Computed values

Task: estimate the DFT (r2SCAN) result for rhombohedral BiNiO3 in No. 161 (ISPIN = 1) (remark: doubtful: it includes the strain energy of another functional's geometry).
Answer: energy relative to the ferromagnetic start 294.7 meV per Ni atom

Q: What does DFT (PBEsol) give for rhombohedral NiPt in No. 166 (ISPIN = 1)?
A: The energy relative to the ferromagnetic start is 50.38 meV per Ni atom.

Q: What does DFT (r2SCAN) give for gaspéite (NiCO3) (ISPIN = 1)?
A: The energy relative to the ferromagnetic start is 1558 meV per Ni atom.

Task: estimate the DFT (PBE) result for Ni (ISPIN = 1) (remark: doubtful: it includes the strain energy of another functional's geometry).
Answer: energy relative to the ferromagnetic start 57.05 meV per Ni atom